How well do first-principles methods describe Nd3CuSiS7 (P63)?

### Density
| source | value | notes |
|---|---|---|
| DFT (r2SCAN) | 4.78 g/cm³ | calculated |
| r2SCAN+rVV10 | 4.85 g/cm³ | calculated |
| lab | 4.901 g/cm³ | hexagonal, calculated from X-ray cell |